Calculated properties

We ran DFT-r2SCAN on orthorhombic SrCa6Sn3N2 (strontium calcium tin nitride) [Cmmm, orthorhombic] and found that its avg. Bader vol. (Sr) is 19.1 Å^3, its avg. Bader vol. (Ca) is 15.1 Å^3, its avg. Bader vol. (Sn) is 48.6 Å^3 and its avg. Bader vol. (N) is 20.8 Å^3. We ran r²SCAN+U on Sr10Fe10O29 [Pmmm] and found that its avg. Bader vol. (Sr) is 15.2 Å^3, its avg. Bader vol. (Fe) is 7.1 Å^3 and its avg. Bader vol. (O) is 12.1 Å^3. We ran DFT-r2SCAN on Mg6PtIn [R-3m] and found that its avg. Bader vol. (Mg) is 7.8 Å^3, its avg. Bader vol. (Pt) is 56.9 Å^3 and its avg. Bader vol. (In) is 51.5 Å^3. When triclinic C16H15NO3S [P-1, triclinic] is calculated with r²SCAN+rVV10, the avg. Bader vol. (C) is 10.6 Å^3, the avg. Bader vol. (H) is 6.0 Å^3, the avg. Bader vol. (O) is 17.5 Å^3, the avg. Bader vol. (N) is 11.4 Å^3 and the avg. Bader vol. (S) is 5.8 Å^3. We ran DFT-r2SCAN on cubic intermetallic La4CoZn [F-43m, cubic] and found that its avg. Bader vol. (La) is 28.6 Å^3, its avg. Bader vol. (Co) is 23.6 Å^3 and its avg. Bader vol. (Zn) is 27.6 Å^3. When ScIrGa2 [Cmcm] is calculated with DFT-r2SCAN, the avg. Bader vol. (Sc) is 11.2 Å^3, the avg. Bader vol. (Ir) is 24.2 Å^3 and the avg. Bader vol. (Ga) is 15.7 Å^3. We ran DFT-r2SCAN on orthorhombic intermetallic LaY2Pd [Pnma, orthorhombic] and found that its avg. Bader vol. (La) is 30.5 Å^3, its avg. Bader vol. (Y) is 26.2 Å^3 and its avg. Bader vol. (Pd) is 36.7 Å^3. We ran DFT-r2SCAN on tetragonal intermetallic LaCu4Zn8 [I4/mmm, tetragonal] and found that its avg. Bader vol. (La) is 21.0 Å^3, its avg. Bader vol. (Cu) is 13.7 Å^3 and its avg. Bader vol. (Zn) is 14.6 Å^3. We ran DFT-r2SCAN on orthorhombic Ca2Ni2Si (calcium nickel silicide) [Fdd2, orthorhombic] and found that its avg. Bader vol. (Ca) is 14.2 Å^3, its avg. Bader vol. (Ni) is 20.8 Å^3 and its avg. Bader vol. (Si) is 23.0 Å^3. When monoclinic Sc6Si2Se3S [C2/m, monoclinic] is calculated with DFT-r2SCAN, the avg. Bader vol. (Sc) is 11.3 Å^3, the avg. Bader vol. (Si) is 29.5 Å^3, the avg. Bader vol. (Se) is 29.4 Å^3 and the avg. Bader vol. (S) is 26.1 Å^3. When monoclinic intermetallic Gd5Ru2 [C2/c, monoclinic] is calculated with DFT-r2SCAN, the avg. Bader vol. (Gd) is 23.6 Å^3 and the avg. Bader vol. (Ru) is 34.1 Å^3. We ran DFT-r2SCAN on tetragonal La2AgZn3Ge4 (lanthanum silver zinc germanide) [P-4m2, tetragonal] and found that its avg. Bader vol. (La) is 22.8 Å^3, its avg. Bader vol. (Ag) is 20.2 Å^3, its avg. Bader vol. (Zn) is 15.5 Å^3 and its avg. Bader vol. (Ge) is 22.3 Å^3. When La2Co2Cu [Immm] is calculated with DFT-r2SCAN, the avg. Bader vol. (La) is 22.8 Å^3, the avg. Bader vol. (Co) is 18.0 Å^3 and the avg. Bader vol. (Cu) is 18.1 Å^3. We ran DFT-r2SCAN on Co2Ni [C2/m] and found that its avg. Bader vol. (Co) is 10.5 Å^3 and its avg. Bader vol. (Ni) is 10.8 Å^3. We ran DFT-r2SCAN on Sc3RuGaAl2Ge2 [Amm2] and found that its avg. Bader vol. (Sc) is 11.5 Å^3, its avg. Bader vol. (Ru) is 30.4 Å^3, its avg. Bader vol. (Ga) is 17.3 Å^3, its avg. Bader vol. (Al) is 9.1 Å^3 and its avg. Bader vol. (Ge) is 28.0 Å^3. When orthorhombic NbRuGe (niobium ruthenium germanide) [Ima2, orthorhombic] is calculated with DFT-r2SCAN, the avg. Bader vol. (Nb) is 13.8 Å^3, the avg. Bader vol. (Ru) is 16.8 Å^3 and the avg. Bader vol. (Ge) is 15.4 Å^3.